Calculated properties

ordered Mg0.5Hg0.5S in I-42d, neutral magnesium vacancy, 40-atom host supercell by DD-r2SCANH (remark: doubtful: the run may have ended in a false, metastable or unconverged electronic or spin state) -> calculated largest gap near E_F 2.234 eV, cell spin magnetic moment 0.250 μ_B, highest spin moment of any atom 0.055 μ_B
InLaY2 in I-4m2 by vdW-DF-cx -> calculated E_g 0.00 eV
NbRu2Fe in P4/mmm, (110) surface, 11.0 Å film by HSE06 hybrid DFT -> calculated E_g 0.00 eV
Al4Cu2Ti3 in C2/m, (010) surface plane, slab thickness = 6.4 Å by HSE06 hybrid DFT -> workfunction 4.52 eV
Al4GaIn3N8 in Cm, neutral nitrogen vacancy (site 2 of 8), 32-atom cell, μ_i = μ_i(pure element) by r2SCAN+D4 -> defect formation energy 4.35 eV
O4SrW in P2/c by DFT (PBEsol) -> formation energy -2.66 eV/atom [measured: O4SrW (tetragonal, I41/a): formation enthalpy = -1639.7 kJ/mol (298 K)]
TlHBr2, (100) film, about 7 Å thick (on the ordered crystal's own axes), with I for the outermost Br by HISS+SOC -> calculated minimum direct energy gap 3.310 eV
HfPdRhSn in F-43m, (110) surface plane, slab thickness = 4.6 Å by r2SCAN+SOC (remark: doubtful: it includes the strain energy of another functional's geometry) -> specific surface energy 1.33 J m-2
HfRhSi in Pnma by r2SCAN+SOC -> near-Fermi-level density of states (DOS, window half-width ≈ 0.4 eV) 0.577 states/eV per atom
Ag7In6 in R-3m, (10-11) surface plane, slab thickness = 14.4 Å by BEEF-vdW -> near-Fermi-level density of states (DOS, window half-width ≈ 0.2 eV) 0.282 states/eV per atom
Bi3Te2Se in P-3m1, neutral Te-on-Se antisite, 36-atom cell by HSE06 hybrid DFT -> calculated energy of the lowest unoccupied state relative to the highest occupied state 0.000 eV
AsCdPSi in Cc by r2SCAN meta-GGA -> a-axis length 8.212 Å, cell parameter along the b axis 8.217 Å, c 6.694 Å